Task: estimate the r2SCAN+rVV10 result for monoclinic BiMg (C2/m, no. 12).
Answer: nearest neighbours (Mg–Bi) 3.00 Å

Task: estimate the r2SCAN+U result for Sr2VWO6 (C2/m).
Answer: electrons per atom (filled shells, V 3d) 3.2, band centre from the valence band top (filled shells, V 3d) -2.76 eV, electrons per atom (filled shells, W 5d) 3.3, band centre from the valence band top (filled shells, W 5d) -5.64 eV, electrons per atom (filled shells, O 2p) 5.1 and band centre from the valence band top (filled shells, O 2p) -4.65 eV

Task: estimate the r2SCAN meta-GGA result for monoclinic Al3GaGe2W3 (C2, no. 5).
Answer: states at Fermi level with spin-orbit coupling 0.28 per eV per atom

Task: estimate the r2SCAN meta-GGA result for orthorhombic FePtRuTa (Pmmm, no. 47).
Answer: colour CIELAB (L*) 82, colour CIELAB (a*) -1, colour CIELAB (b*) -2 and colour CIELAB (C*) 3

Q: What does r2SCAN meta-GGA give for orthorhombic Nb5Ru6Ta (Immm, no. 71)?
A: The shear modulus is 88.4 GPa, the Young's modulus is 237 GPa, the Poisson ratio is 0.34, the density is 11 g/cm³, the hydrostatic bulk modulus is 250 GPa and the universal anisotropy index is 0.13.

Task: estimate the r2SCAN meta-GGA result for monoclinic B2Pd3Pt (Pm, no. 6).
Answer: mean interband ε2 from 800 to 2500 nm 9.6

Q: What does r2SCAN meta-GGA give for Ta5Nb5Ir2 (C2/m)?
A: The nearest neighbours (Nb–Ir) is 2.78 Å, the nearest neighbours (Ta–Ir) is 2.79 Å, the nearest neighbours (Nb–Nb) is 2.80 Å and the nearest neighbours (Ta–Nb) is 2.80 Å.

Task: estimate the r2SCAN meta-GGA result for Sc4PtAl3 (P4/mmm).
Answer: permittivity at 633 nm (ε1) -4.1 and permittivity at 633 nm (ε2) 27

Task: estimate the r2SCAN meta-GGA result for hexagonal C2GeNNb4 (P-6m2, no. 187).
Answer: mean interband ε2 from 800 to 2500 nm 39

Task: estimate the r2SCAN meta-GGA result for rhombohedral InPd2RuSc4 (R-3m, no. 166).
Answer: formation energy -0.7 eV per atom

Q: What does r2SCAN+U shifted to the HSE06 gap give for trigonal BH2MnO6P (P3221, no. 154)?
A: The onset of direct absorption at 1 per μm is 6.55 eV, the calculated onset above band gap is 0.69 eV, the onset of direct absorption at 10 per μm is 8.24 eV, the direct absorption at 589 nm is 0.00 per μm and the efficiency of an ideal solar cell 0.5 μm thick by direct absorption is 0.0 %.

Task: estimate the r2SCAN+U result for orthorhombic Ca3Co2O7 (Cmc21, no. 36).
Answer: net magnetic moment 0.0 μB per atom

Q: What does r2SCAN+U+rVV10 give for rhombohedral Cl6Cs3MnNa (R-3c, no. 167)?
A: The mean Bader basin volume (Cs) is 37.1 Å³, the mean Bader basin volume (Na) is 9.7 Å³, the mean Bader basin volume (Mn) is 11.4 Å³ and the mean Bader basin volume (Cl) is 33.6 Å³.

Task: estimate the r2SCAN meta-GGA result for triclinic Bi7O24ScTi6 (P1, no. 1).
Answer: electron mass (at 6° from b) 0.84 m_e and electron mass (at 6° from the normal to the bc plane) 0.88 m_e

Task: estimate the r2SCAN meta-GGA result for RbK2NpO5 (Immm).
Answer: mean Bader charge (Rb) 0.87 e, mean Bader charge (K) 0.85 e, mean Bader charge (Np) 2.88 e and mean Bader charge (O) -1.09 e

Q: What does r2SCAN meta-GGA give for tetragonal Ir4SrZn8 (I4/mmm, no. 139)?
A: The wavelength (dip in reflectance) is 450 nm and the reflectance (dip in reflectance) is 37 %.

Q: What does r2SCAN + spin-orbit coupling give for monoclinic AtCl2La (P21/m, no. 11)?
A: The valence spin splitting is 0.00 meV, the valence spin splitting coefficient α is 0.00 eV Å, the conduction spin splitting is 0.00 meV and the conduction spin splitting coefficient α is 0.00 eV Å.

Q: What does r2SCAN meta-GGA give for monoclinic Cu3InS4Ti (P21/m, no. 11)?
A: The mean Bader charge (Cu) is 0.47 e, the mean Bader charge (In) is 0.75 e, the mean Bader charge (Ti) is 1.70 e and the mean Bader charge (S) is -0.97 e.

Q: What does r2SCAN+rVV10 give for tetragonal BiKMn (P4/nmm, no. 129)?
A: The energy above hull is 0.0 meV/atom, the cohesive energy is 2.71 eV/atom, the density is 5.48 g/cm³ and the formation energy with spin-orbit coupling is -0.372 eV/atom.

Q: What does r2SCAN+U give for MnAuF6 (C2/c)?
A: The elastic constant (C44) is 15.7 GPa, the elastic constant (C55) is 36.9 GPa, the elastic constant (C66) is 7.5 GPa, the elastic constant (C15) is 14.9 GPa, the elastic constant (C25) is -10.4 GPa and the elastic constant (C35) is 18.5 GPa.

Task: estimate the r2SCAN meta-GGA result for BaCu2Ga (R-3m).
Answer: states at the Fermi level per eV per atom of its element (Ba 5d) 0.60, states at the Fermi level per eV per atom of its element (Cu 3d) 0.12, states at the Fermi level per eV per atom of its element (Ga 4s) 0.038 and states at the Fermi level per eV per atom of its element (Ga 4p) 0.64

Q: What does r2SCAN meta-GGA give for Y6Ga2Al (P-62m)?
A: The mean Bader charge (Y) is 1.25 e, the mean Bader charge (Ga) is -2.41 e and the mean Bader charge (Al) is -2.70 e.

Task: estimate the r2SCAN meta-GGA result for orthorhombic IrSZr3 (Cmcm, no. 63).
Answer: interband ε2 (0.5 eV) 52, interband ε2 (0.75 eV) 48, interband ε2 (1 eV) 35, interband ε2 (1.25 eV) 30, interband ε2 (1.5 eV) 28 and interband ε2 (2 eV) 21

Q: What does r2SCAN meta-GGA give for tetragonal CeCrOP (P4/nmm, no. 129)?
A: The electrons per atom (filled shells, P 3p) is 3.9, the band centre from the Fermi level (filled shells, P 3p) is -3.46 eV, the electrons per atom (filled shells, O 2p) is 4.6 and the band centre from the Fermi level (filled shells, O 2p) is -4.76 eV.